Simulation summary

GaN–Ta0.6Zr0.4O2.3 interface by r²SCAN with hybrid band edges (remark: a learned potential made the glass; this method failed a lab check: barrier for electrons) -> electron barrier 1.299 eV
1L GaSe in contact with ZrTe2 by r²SCAN+rVV10 with HSE06 band edges (remark: this method failed a lab check: a barrier's change between two contacts, against spectra) -> electron barrier 1.586 eV, hole barrier 1.401 eV
CaP(10-10) contacted by Zr(0001) by r²SCAN+rVV10 with HSE06 band edges (remark: this method failed a lab check: a barrier's change between two metals on one substrate) -> electron barrier 0.15 eV, hole barrier 0.87 eV
tetragonal HfO2(100) contacted by Pd5B2(100) by r²SCAN+rVV10 with HSE06 band edges (remark: this method failed a lab check: a barrier's change between two metals on one substrate) -> electron barrier 2.90 eV, hole barrier 3.41 eV
GaAs–MgO0.86N0.1 interface by r²SCAN with hybrid band edges (remark: a learned potential made the glass; this method failed its lab check) -> electron barrier 1.201 eV, hole barrier 1.752 eV
Y2O3(110) contacted by HgIn(01-12) by r²SCAN+rVV10 with HSE06 band edges (remark: this method failed a lab check: a barrier's change between two metals on one substrate) -> electron barrier 1.81 eV, hole barrier 3.87 eV
Sn(100) deposited on ZrO2(−111) (baddeleyite structure) by r²SCAN+rVV10 with HSE06 band edges -> electron barrier 1.29 eV
CuScS2(11-20) contacted by Sn(100) by r²SCAN+rVV10 with HSE06 band edges (remark: this method failed a lab check: a barrier's change between two metals on one substrate) -> electron barrier 0.73 eV, hole barrier 1.12 eV
PdSb2 on Si(111) by r²SCAN with HSE06 band edges (remark: this method failed its lab check) -> electron barrier 0.71 eV, hole barrier 0.41 eV
Si substituting for Ga at the Au(001)/GaAs(001) interface, sheet concentration of 1.56×10¹⁴ atoms/cm² by DFT-HSE06 (remark: a lone dopant may differ; an idealized interface; the same calculation in r2SCAN failed its lab check on Si and Ge) -> electron barrier 0.66 eV, hole barrier 0.69 eV
YSi on Si(001), with segregated Bi by r²SCAN with HSE06 band edges (remark: this method failed its lab check) -> electron barrier 0.34 eV, hole barrier 0.78 eV
Fm-3m Co2FeSi(110) on Fd-3m CoAl2O4(110) by r²SCAN+rVV10 with HSE06 band edges (remark: this method failed a lab check: a barrier's change between two metals on one substrate) -> electron barrier 2.80 eV, hole barrier 2.28 eV
Ge(110)/MoPt2Si3 interface by r²SCAN with HSE06 band edges (remark: this method failed its lab check) -> electron barrier 0.70 eV, hole barrier -0.05 eV
amorphous Ta0.9Sr0.1O1.71N0.43 on InP by r²SCAN with hybrid band edges (remark: a learned potential made the glass; this method failed its lab check) -> electron barrier 1.548 eV, hole barrier 1.48 eV
Co(0001) deposited on AlN(10−10) (wurtzite type) by r²SCAN+rVV10 with HSE06 band edges -> electron barrier 3.02 eV
InAlP2(001)/Be interface by r²SCAN with HSE06 band edges (remark: this method failed a lab check: a barrier's change between two contacts on one III–V crystal; this method failed a lab check: a barrier's change between two nitrides or other such compounds on Si or Ge) -> electron barrier 0.85 eV, hole barrier 1.38 eV
amorphous Zn0.8Ta0.2O1.3 on monolayer WS2 by r²SCAN with hybrid band edges (remark: a learned potential made the glass; this method failed its lab check) -> electron barrier 0.797 eV, hole barrier 1.379 eV
GaN–Zr0.6Al0.4O1.1N0.47 interface by r²SCAN with hybrid band edges (remark: a learned potential made the glass; this method failed a lab check: barrier for electrons) -> electron barrier 0.789 eV
diamond(001)/Pd2B interface by r²SCAN with HSE06 band edges (remark: this method failed its lab check) -> electron barrier 4.34 eV, hole barrier 0.95 eV
SrCaGe(001) contacted by Gd2BiO2(001) by r²SCAN+rVV10 with HSE06 band edges (remark: this method failed a lab check: a barrier's change between two metals on one substrate; 4f levels left out) -> electron barrier 0.62 eV, hole barrier 0.24 eV
Ru(0001) on BaWO4(101) (scheelite structure) by r²SCAN+rVV10 with HSE06 band edges -> electron barrier 1.95 eV
Si(110)/ZrSi2 interface, with Ca segregation by r²SCAN with HSE06 band edges (remark: this method failed its lab check) -> electron barrier 0.56 eV, hole barrier 0.56 eV
cubic CdSe(110) contacted by RuAl(110) by r²SCAN+rVV10 with HSE06 band edges (remark: this method failed a lab check: a barrier's change between two metals on one substrate) -> electron barrier -0.34 eV, hole barrier 1.73 eV
BAs(110)/Mo interface by r²SCAN with HSE06 band edges (remark: this method failed a lab check: a barrier's change between two contacts on one III–V crystal; this method failed a lab check: a barrier's change between two nitrides or other such compounds on Si or Ge) -> electron barrier 1.37 eV, hole barrier 0.40 eV
TiN(001) on ZnTiO3(10−14) (ilmenite structure) by r²SCAN+rVV10 with HSE06 band edges -> electron barrier 0.68 eV
TiN(001) deposited on ZnF2(110) (rutile type) by r²SCAN+rVV10 with HSE06 band edges -> electron barrier 0.25 eV
Os(0001) on Sc2Si2O7(111) (thortveitite structure) by r²SCAN+rVV10 with HSE06 band edges -> electron barrier 2.41 eV
H-terminated diamond(110)/ScCu interface by r²SCAN with HSE06 band edges (remark: this method failed its lab check) -> electron barrier 4.54 eV, hole barrier 0.76 eV
Rh(111) on Si3N4(10−10) (β-silicon nitride structure) by r²SCAN+rVV10 with HSE06 band edges -> electron barrier 3.76 eV
SrZn2P2(10-11) contacted by NbIr3(100) by r²SCAN+rVV10 with HSE06 band edges (remark: this method failed a lab check: a barrier's change between two metals on one substrate) -> electron barrier 0.52 eV, hole barrier 0.93 eV
MgWO4(010) contacted by Ni3C(01-12) by r²SCAN+rVV10 with HSE06 band edges (remark: this method failed a lab check: a barrier's change between two metals on one substrate) -> electron barrier 0.62 eV, hole barrier 4.20 eV
amorphous Ti0.6Sn0.4O2 on GaN by r²SCAN with hybrid band edges (remark: a learned potential made the glass; this method failed a lab check: barrier for electrons) -> electron barrier 0.344 eV